With PBEsol ΔSCF on r2SCAN+rVV10 geometries, we obtain for a surface O atom (bonded to Mo of the adsorbate; accepting an H bond from O; 1.6 Å above the adsorbate-free surface's top heavy atom) beside reacted MoF6 (turned into F6MoO (with O from the slab, on Ga)) on OH-terminated GaN(0001) with H2O replacing OH on one in four of the top Ga atoms (adsorbate coverage of 0.95 per nm²) (remark: its lab check passed, but had no case like this; the slab has an unscreened polarization field; the surface is metastable, as it has a lower form; the slab's own field lowers the top's lines by roughly 0.2 eV against the substrate's; other products may be lower; less sure, as electrons probably drifted into a level that the hole pulls down) a core-level O 1s binding energy (from the vacuum level of the adsorbate-free surface, calibrated to one measured line) of 536.91 eV. Calculations on Ge_{Al}–H_{i} in AlN (charge 0, Cs symmetry, local vibrational mode: the 3rd highest of 3) with DFT-r2SCAN yield a share of the mode's kinetic energy (on the defect's H) of 0.95 and an angle of the motion from the c axis (for the defect's H) of 9 degrees. With optB86b-vdW on r2SCAN geometries, we obtain for Ag_{i} migration in TiTaN2 in I4_1/amd (ordered alloy) (remark: not checked against measurements) a migration barrier (along [100]) of 0.85 eV, a migration barrier (in all three dimensions) of 1.03 eV, a solution energy at the highest saddle (against bulk Ag) of 11.97 eV, an energy of the true interstitial above the lowest form, where it takes a host atom's site of 0.14 eV and a migration barrier as a true interstitial, never resting on a host atom's site of 0.71 eV. With HSE06 on r2SCAN geometries, we obtain for an O atom (bonded to 1 In and 2 Ga; 3.79 Å from the defect) at an O vacancy (charge 0; the missing O was bonded to 1 In and 2 Ga; nearest metals Ga at 1.3 Å, Ga at 1.8 Å, In at 2.4 Å, Ga at 3.3 Å and Ga at 3.6 Å) in amorphous In-Ga oxide (In:Ga = 1:5) (remark: such values missed their lab check; a learned potential made the glass) a quadrupole coupling C_Q of ¹⁷O of 5.88 MHz. With DFT-r2SCAN, we obtain for an O atom (bonded to 3 In and 1 Zn; 2.86 Å from the defect) at an O vacancy (charge +2; the missing O was bonded to 2 In and 1 Zn; nearest metals Zn at 1.5 Å, In at 2.1 Å, Zn at 2.7 Å, In at 2.9 Å and Zn at 3.1 Å) in amorphous In-Zn-O with In:Zn = 2:1 (remark: such values missed their lab check; a learned potential made the glass) a quadrupole coupling C_Q of ¹⁷O of 1.64 MHz and a field-gradient asymmetry η of 0.43. Calculations on an O atom (bonded to 3 In; 2.96 Å from the defect) at an O vacancy (charge +2; the missing O was bonded to 3 In and 1 Ga; nearest metals In at 2.1 Å, In at 2.2 Å, In at 2.6 Å, Ga at 2.6 Å and In at 3.6 Å) in amorphous In-Ga oxide (In:Ga = 3:1) with DFT-r2SCAN (remark: not checked against measurements; a learned potential made the glass; without the cell's charged background, about 0.2 eV higher per unit of positive charge; with the core hole its sign may differ) yield an initial-state O 1s binding-energy shift (relative to its element's mean in the defect-free film) of 0.15 eV and an initial-state O 1s binding-energy shift (relative to the same atom without the defect) of 0.39 eV. With detailed balance with unit sticking on optB88-vdW//rev-vdW-DF2, we obtain for adsorbed Al(CH3)2F on Al/Ru-terminated RuAl(110) (remark: the same calculation in rev-vdW-DF2 missed its lab check on binding energies; some starts fell apart, so it may be short-lived) a log10 of the desorption rate constant in s⁻¹ (200 °C) of -0.3, a log10 of the desorption rate constant in s⁻¹ (300 °C) of 2.8 and a log10 of the desorption rate constant in s⁻¹ (400 °C) of 5.0. Calculations on a single W adatom on the Ta(110) surface alloy with 25 at.% Ga in the outermost layer with DFT-PBEsol (remark: not checked against measurements; the added element's arrangement is assumed) yield a hopping diffusion barrier in the easiest direction of 1.534 eV and a barrier for exchange with a surface atom of 1.024 eV. Calculations on C_{Si}–Ge_{Si} in beta-Si3N4 (total magnetic moment 0 μB for q = -2 and 1 μB for q = -3, metastable configuration at q = -2) with DFT-HSE06 (remark: one charge is never the lowest (negative U); other motions may carry the capture; one vibration describes it poorly; from an extrapolated curve; such barriers missed their lab check, and real ones can be far lower) yield a Marcus capture barrier (hole capture at charge -3) of 0.97 eV. Calculations on the reaction Si-H + H2 → Si-H + H2 of one molecule with one Si-H bond in a-SiCN:H (21 at.% H, Si46N32C26H28) (at one Si–H bond of length 1.47 Å chosen for a low saddle-point energy, with nearest neighbours 1 H, 2 N and 1 C for the attacked atom and 1 Si for the leaving atom) with transition-state theory on r2SCAN+rVV10 (remark: not checked against measurements; the glass is a bond-switching model; this glass's gap and easiest reactions may be those of defects; the highest of 2 saddles; the H passes by way of another atom; no tunnelling or back reaction) yield a log10 of the rate constant in s⁻¹ (once the molecule is beside the bond, 400 °C) of 3.1, a log10 of the rate per bond in s⁻¹ (in equilibrium with the gas at 1 bar, 400 °C) of -10.5, a log10 of the rate constant in s⁻¹ (once the molecule is beside the bond, 900 °C) of 7.1 and a log10 of the rate per bond in s⁻¹ (in equilibrium with the gas at 1 bar, 900 °C) of -3.3. With HSE06 on r2SCAN+rVV10 geometries, we obtain for HfO2 with the monoclinic P21/c structure and dual cation substitution by Sc (9.38%) and P (9.38%) (0 GPa, Hf26Sc3P3O64 quasirandom supercell, single configuration) (remark: not checked against measurements) an energy relative to the polar Pca21 phase of -51.3 meV per formula unit. Calculations on the Tc_{Ti} defect in antiferrodistortive SrTiO3 (charge +2, spin 1/2, about C1 symmetry, nucleus: Sr with 12 O at 2.65 to 2.87 Å, 3.42 Å from the atom with the most spin) with DFT-HSE06 (remark: some of the distortion may be the host's own; the isotropic part lacks core polarization) yield an isotropic ⁸⁷Sr hyperfine coupling a of -0.68 MHz and an axial ⁸⁷Sr hyperfine coupling b (A∥ = a + 2b) of -0.16 MHz. With rev-vdW-DF2, we obtain for the reaction Mo(N(CH3)2)4* + H* → Mo(N(CH3)2)3* + HN(CH3)2* on Si-terminated tetragonal MoSi2(112) (remark: this method puts whole depositions too far uphill) a reaction energy (each species adsorbed separately) of -2.04 eV. With finite-field PBEsol, we obtain for those unreacted O-H bonds that were held in place (4 per cell) around the step O-HfCl3* + H2O → O-HfCl2(OH)* + HCl (earlier: HfCl4 binds at O-H and loses Cl as HCl) on hydroxylated (-111)-oriented monoclinic HfO2 surface with 2.3 × 10¹⁴ terminal and 2.3 × 10¹⁴ bridging OH per cm² (lateral cell size 1.3 nm²) (remark: not checked against measurements; the product may have lower forms; each bond is taken as a local mode) a summed infrared intensity of their stretches (after the step, field normal to the surface) of 85 km/mol. With RPBE, we obtain for VAl3 in I4/mmm (D022 structure, in tension along [110], other stresses relaxed) (remark: the same calculation in r2SCAN missed its lab check) an ideal tensile strength (first peak of the true stress) of 21.5 GPa. With DFT-HSE06, we obtain for a Ge vacancy near the interface of pseudomorphic Si on Si0.75Ge0.25(001) (Si0.75Ge0.25 side of interface 1, d = 7.5 Å, NN = 2 Ge + 2 Si) (remark: one site in one model; shallow levels aren't counted; a nearby site is lower; a lower state of another sort isn't counted; includes a wider rearrangement of the stack) a stable charge with the Fermi level at the VBM of Si0.75Ge0.25 of 1 e and a stable charge with the Fermi level at the CBM of Si0.75Ge0.25 of -2 e.